Simulation summary

According to rev-vdW-DF2, adsorbed CH$_3$CH$_2$CH$_2$C on Al-terminated Ni$_2$Al$_3$(10-11) has a nearest-neighbour C_ads–Al_surf distance of 2.06 Å and a maximum C-C bond length within the adsorbate of 1.55 Å.
According to rev-vdW-DF2, the CH$_3$ adsorbate on the RhAl(110) slab with mixed Al–Rh termination and a pre-existing C adlayer of 8.9 atoms/nm² (lateral cell area: 1.01 nm²) (remark: the surface itself rearranges; the layer rearranges into a lower form than its reference; the layer has a lower arrangement that the search missed; may include a further rebuilding of the surface; the layer is metastable) has a nearest-neighbour C_ads–Al_surf distance of 1.96 Å and a C–H bond length in the adsorbate of 1.10 Å.
At the rev-vdW-DF2 level, CC(O)CC(CF$_2$)O adsorbed on η2-CuAl(001) terminated by Al and Cu (axes b < c < a) shows a nearest-neighbour C_ads–Al_surf distance of 1.94 Å, a nearest-neighbour C_ads–Cu_surf distance of 1.95 Å, a nearest-neighbour O_ads–Al_surf distance of 1.78 Å, a maximum C-C bond length within the adsorbate of 1.44 Å, a C–O bond length in the adsorbate of 1.36 Å and a C–F bond length in the adsorbate of 1.32 Å.
At the rev-vdW-DF2 level, CH$_3$ adsorbate on gamma-TiAl(110) (Al termination) precovered with I at 7.3 nm⁻² (lateral cell area: 1.37 nm²) (remark: the surface itself rearranges; the layer rearranges into a lower form than its reference; the layer has a lower arrangement that the search missed; the search may have missed a lower arrangement of the layer; may include a further rebuilding of the surface) shows a nearest-neighbour C_ads–Al_surf distance of 2.05 Å, a nearest-neighbour C_ads–Ti_surf distance of 2.28 Å, a nearest-neighbour H_ads–Ti_surf distance of 1.93 Å and a r$_{max}$(C–H), adsorbate-internal bonds of 1.16 Å.